Simulation summary

Crystal, Case, Method, Remark, ¹⁷O C_Q [MHz]
amorphous In-Ga-Zn oxide (In:Ga:Zn = 2:3:1), "O atom (bonded to 2 Ga and 1 Zn; 3.90 Å from the defect) at an O vacancy with one H 2.0 Å away (charge -1; as H on metal; the missing O was bonded to 1 In and 2 Ga; the metals nearest to the vacant site are In at 1.5 Å, Ga at 2.0 Å, Ga at 2.6 Å, Zn at 3.3 Å and Ga at 3.4 Å)", LAK on r2SCAN geometries, "such values missed their lab check; a learned potential made the glass; it may ionize in a larger cell; metals trap two of the electrons, and in HSE06 such forms are almost never as stable as charge +1", 5.06